Formula; Symmetry; Case; Theory; Remark; Result
isolated neutral Ga–Ga atom pair; -; lowest-energy state found, zero impact parameter, as a function of c.m. collision energy; scalar-relativistic r2SCAN; not checked against measurements; "apsis of the collision at 1 eV 1.816 Å; apsis of the collision at 3 eV 1.697 Å; apsis of the collision at 10 eV 1.490 Å; apsis of the collision at 30 eV 1.256 Å; apsis of the collision at 100 eV 1.004 Å; apsis of the collision at 300 eV 0.794 Å"
CHCHCHCC* → C₂H₂* + CHCC* on Si-terminated NbSi₂(101̄2); -; -; RPBE//rev-vdW-DF2; the barrier may be far too high, as the path may not begin at the reactant's lowest pose; forward activation barrier from the adsorbed reactant 1.63 eV
SiO₂-covered Si(110); -; "Si atom (bonded to 1 O at 1.88 Å and 3 Si at 2.34 to 2.37 Å; 2.5 Å from the defect's centre; 0.8 Å into the Si from the interface) at interstitial H (charge +1; 1.3 Å into the amorphous SiO2 from the interface) in a stack"; PBEsol ΔSCF on HSE06 geometries; "atoms' shifts narrowly missed their lab check; one small model of the interface; the frozen core made Si's shifts 12% too large in test molecules"; "Si 2p binding energy shift with respect to the same atom without the defect 0.61 eV; Si 2p initial-state shift referenced to the same atom without the defect 0.92 eV; final-state component of the Si 2p CLS vs. the same atom in the defect-free cell -0.31 eV"
amorphous indium gallium zinc oxide with an atomic ratio of In:Ga:Zn = 10:1:1; -; "O atom (bonded to 4 In; 3.66 Å from the defect) at interstitial H (charge -1; as a hydroxyl; nearest metals In at 2.6 Å, Ga at 2.6 Å, Ga at 2.8 Å, In at 2.8 Å and In at 3.1 Å)"; r²SCAN; "such values missed their lab check; a learned potential made the glass; it may ionize in a larger cell; metals trap two of the electrons, and in HSE06 such forms are almost never as stable as charge +1; includes a lasting rearrangement of the glass"; "C_Q(¹⁷O) 2.23 MHz; electric field gradient asymmetry parameter 0.25"
TiN (100), bare; -; "reaction Mo(PhEt)2 → C16H19Mo* + H* (by C-H scission, on the surface's metal atoms; Mo(PhEt)2 = bis(ethylbenzene)molybdenum) at a full inhibitor layer of butylphosphonic acid (bound by BuPO3H2 → PC4H10O3* + ½ H2; 5.6 per nm²), surface cell area 1.78 nm², p = 10 Pa"; transition-state theory on rev-vdW-DF2//r2SCAN+rVV10; "not checked against measurements; a surface atom is drawn up, over an unknown barrier; from a constrained structure, not a true saddle; its electronic state is in doubt; the final products' energy is unknown; with estimated vibrations"; "log10 of the net rate per site in s⁻¹ at 150 °C, for this reaction in the absence of competing ones -99.7; log10 of the net rate per site in s⁻¹ at 250 °C, for this reaction in the absence of competing ones -81.0; log10 of the net rate per site in s⁻¹ at 350 °C, for this reaction in the absence of competing ones -68.3"
zinc blende Al0.75Sc0.25N with Mg on 12.5% of the cation sites and compensating vacancies on 4.17% of the N sites; -; stress-free, one quasi-random Al30Sc12Mg6N46 cell; r2SCAN+rVV10; -; "Bader charge of Al (average) 2.47 e; Bader charge of Sc (average) 1.86 e; Bader charge of Mg (average) 1.66 e; Bader charge of N (average) -2.31 e"
substrate-free HfO₂ film with a thickness of 6 cation layers, cut parallel to the (001) plane of the polar Pca21 crystal; -; c polar, 52 Å² 1×2 cell, 2 × (OH⁻ on the P+ surface, H⁺ on the P− surface), 2 La replacing Hf in the outermost cation layer at P−, 1 oxygen vacancy per cell; one-shot HSE06 on r2SCAN+rVV10 orbitals and geometries; "not checked against measurements; includes a lasting rearrangement of the host; sensitive to the arrangement of H; the k-mesh can miss a band edge"; "surface ionization energy at the positive end of the polarization 7.42 eV; E_vac − E_VBM at the negative polar surface 5.91 eV; electron affinity χ of the positively poled surface 2.33 eV; EA of the negatively polarized surface 0.82 eV; computed Eg (counting any surface states) 5.09 eV"
+2 charge state of a peroxide created by self-trapping of holes in a-In-Ga-O (In-to-Ga ratio of 1 to 2); -; on atoms within a few Å of an O site at the top of the valence band, originally bonded to Ga at 1.81 Å, Ga at 1.86 Å; HISS; "a learned potential made the glass; not checked against measurements, and a related check on crystals missed; a single hole may be bound too weakly; one site in one model"; correlation energy U including structural relaxation -0.36 eV
beta-Si₃N₄; P6₃/m; carbon in an interstitial position, most favourable atomic arrangement for each defect charge; HSE; not checked against measurements; "charge-state transition level (-/2-) referenced to the VBM 3.42 eV; pressure coefficient of the (-1/-2) transition level relative to the valence band maximum 19 meV/GPa; pressure coefficient of EC − ε(-1/-2) -6 meV/GPa"
bare ruthenium(0001); -; "reaction HfCp(NMe2)3 → Hf(C5H5)(NMe2)2* + NMe2* (HfCp(NMe2)3 = (cyclopentadienyl)tris(dimethylamido)hafnium) at a full inhibitor layer of hexanethiol (bound by HexSH → C6H13S* + ½ H2; 5.7 per nm²), less one molecule per cell,, in-plane cell area 1.57 nm²"; optB88-vdW//r2SCAN+rVV10; "not checked against measurements; a structure isn't fully relaxed; from a constrained structure, not a true saddle; the inhibitors move aside, over an unknown barrier"; "ETS relative to the separated reactants 4.69 eV; activation barrier relative to the adsorbed state 5.68 eV; ΔETS, inhibited minus uninhibited surface, each at its best site 6.40 eV"
substrate-free HfO₂ film 4 cation layers thick, cut parallel to the (110) plane of the tetragonal P42/nmc crystal; -; pristine surface, fixed symmetry, indexed using lattice parameters 3.6, 3.6 and 5.2 Å; PBEsol on r2SCAN+rVV10 geometries; "not checked against measurements; keeps its phase only while its symmetry is held"; "surface energy σ (mean of both faces) 2.15 J m-2; energy difference E − Em (m: bulk monoclinic P21/c phase) 1006.1 meV per cation; magnitude of the vacuum-level offset between the two faces 0.00 eV"
reaction Cu(acac)2* → Cu(CH3C(O)CHC(CH2)O)(acac)* + H* on Al-terminated θ-CuAl2(001) precovered with 2.7 CH3CH(CH2)CH3 per nm²; -; 1.83 nm² cell, acac: acetylacetonate; harmonic transition-state theory on RPBE//rev-vdW-DF2; "the surface itself rearranges; the search may have missed a lower arrangement of the layer; may be too fast, as any rise to the separated fragments isn't counted"; log10 of the reactive sticking probability at 300 °C, assuming no blocking by the layer -18.7